When a 5-layer stack of H-MoTe2 in AbA BcB CaC AbA CaC stacking (anion positions in capital letters, lowest atomic plane first) is calculated with HSE06 on r2SCAN+rVV10 geometries (remark: not checked against measurements), the vacuum-aligned CBM at fractional position 0.60 along Γ→K (top-side vacuum reference) is -3.826 eV, the CBM weight on layer 1 from the bottom is 27 %, the CBM weight on layer 2 from the bottom is 40 %, the CBM weight on layer 3 from the bottom is 23 %, the CBM weight on layer 4 from the bottom is 8 % and the CBM weight on layer 5 from the bottom is 2 %.